Formula, Symmetry, Case, Functional, Remark, Result
wurtzite AlN, P63mc, "interstitial Ta, charge +5, no free-carrier scattering, 1e20 defects/cm³", HSE06 (partly with r²SCAN force constants) + T-matrix and Boltzmann transport, the same calculation in r2SCAN missed its lab check on dopants that give free carriers; the defect's scattering is probably a little low, mode-averaged phonon-defect scattering rate at 2 THz with only the interatomic force constants (IFCs) perturbed 0.90 ns⁻¹; mode-averaged phonon-defect scattering rate at 3 THz with only the interatomic force constants (IFCs) perturbed 7.7 ns⁻¹; mode-averaged phonon-defect scattering rate at 4 THz with only the interatomic force constants (IFCs) perturbed 85 ns⁻¹; mode-averaged phonon-defect scattering rate at 6 THz with only the interatomic force constants (IFCs) perturbed 160 ns⁻¹; mode-averaged phonon-defect scattering rate at 8 THz with only the interatomic force constants (IFCs) perturbed 280 ns⁻¹; mode-averaged phonon-defect scattering rate at 12 THz with only the interatomic force constants (IFCs) perturbed 410 ns⁻¹
C, Fd-3m, "Mg on C's site, charge +1, 3 unpaired electrons, no free-carrier scattering, 1e20 defects/cm³", PBEsol (partly with r²SCAN force constants) + T-matrix and Boltzmann transport, "the same calculation in r2SCAN missed its lab check on dopants that give free carriers; leaves out scattering by the defect's spin or reorientation; from a small supercell, whose images affect the defect strongly", mode-averaged phonon-defect scattering rate at 4 THz with only the interatomic force constants (IFCs) perturbed 1.1 ns⁻¹; mode-averaged phonon-defect scattering rate at 6 THz with only the interatomic force constants (IFCs) perturbed 13 ns⁻¹; mode-averaged phonon-defect scattering rate at 8 THz with only the interatomic force constants (IFCs) perturbed 390 ns⁻¹; mode-averaged phonon-defect scattering rate at 12 THz with only the interatomic force constants (IFCs) perturbed 72 ns⁻¹; mode-averaged phonon-defect scattering rate at 16 THz with only the interatomic force constants (IFCs) perturbed 130 ns⁻¹; mode-averaged phonon-defect scattering rate at 24 THz with only the interatomic force constants (IFCs) perturbed 100 ns⁻¹
zinc-blende silicon carbide, -, "Mgᵢ, charge +2, no free-carrier scattering, 1e20 defects/cm³", HSE06 (partly with r²SCAN force constants) + T-matrix and Boltzmann transport, the same calculation in r2SCAN missed its lab check on dopants that give free carriers; the defect's scattering is probably a little low, mode-averaged phonon-defect scattering rate at 2 THz with only the interatomic force constants (IFCs) perturbed 0.089 ns⁻¹; mode-averaged phonon-defect scattering rate at 3 THz with only the interatomic force constants (IFCs) perturbed 0.52 ns⁻¹; mode-averaged phonon-defect scattering rate at 4 THz with only the interatomic force constants (IFCs) perturbed 1.9 ns⁻¹; mode-averaged phonon-defect scattering rate at 6 THz with only the interatomic force constants (IFCs) perturbed 12 ns⁻¹; mode-averaged phonon-defect scattering rate at 8 THz with only the interatomic force constants (IFCs) perturbed 67 ns⁻¹; mode-averaged phonon-defect scattering rate at 12 THz with only the interatomic force constants (IFCs) perturbed 190 ns⁻¹
ZnInGaO4, R3m, "Be on Zn's site, ordered model, neutral, 1e20 defects/cm³", r²SCAN + T-matrix and Boltzmann transport, "this method missed its lab check; the real, disordered material conducts heat much less well", mode-averaged phonon-defect scattering rate at 0.5 THz with only the interatomic force constants (IFCs) perturbed 0.015 ns⁻¹; mode-averaged phonon-defect scattering rate at 1 THz with only the interatomic force constants (IFCs) perturbed 0.16 ns⁻¹; mode-averaged phonon-defect scattering rate at 1.5 THz with only the interatomic force constants (IFCs) perturbed 0.81 ns⁻¹; mode-averaged phonon-defect scattering rate at 2 THz with only the interatomic force constants (IFCs) perturbed 1.9 ns⁻¹; mode-averaged phonon-defect scattering rate at 3 THz with only the interatomic force constants (IFCs) perturbed 35 ns⁻¹; mode-averaged phonon-defect scattering rate at 4 THz with only the interatomic force constants (IFCs) perturbed 39 ns⁻¹
α-Al2O3, R-3c, "F on O's site, charge -1, F relaxed off the site, like an interstitial beside a vacancy, no free-carrier scattering, 1e20 defects/cm³", HSE06 (partly with r²SCAN force constants) + T-matrix and Boltzmann transport, the same calculation in r2SCAN missed its lab check on dopants that give free carriers; the defect's scattering is probably a little low, mode-averaged phonon-defect scattering rate at 2 THz with only the interatomic force constants (IFCs) perturbed 16 ns⁻¹; mode-averaged phonon-defect scattering rate at 3 THz with only the interatomic force constants (IFCs) perturbed 340 ns⁻¹; mode-averaged phonon-defect scattering rate at 4 THz with only the interatomic force constants (IFCs) perturbed 91 ns⁻¹; mode-averaged phonon-defect scattering rate at 6 THz with only the interatomic force constants (IFCs) perturbed 180 ns⁻¹; mode-averaged phonon-defect scattering rate at 8 THz with only the interatomic force constants (IFCs) perturbed 150 ns⁻¹; mode-averaged phonon-defect scattering rate at 12 THz with only the interatomic force constants (IFCs) perturbed 170 ns⁻¹
monoclinic gallia, -, "Au_Ga, octahedral Ga site, charge +2, no free-carrier scattering, 1e20 defects/cm³", PBEsol (partly with r²SCAN force constants) + T-matrix and Boltzmann transport, the same calculation in r2SCAN missed its lab check on dopants that give free carriers; the defect's scattering is probably a little low; the longest shear waves are probably too slow, mode-averaged phonon-defect scattering rate at 1 THz with only the interatomic force constants (IFCs) perturbed 0.35 ns⁻¹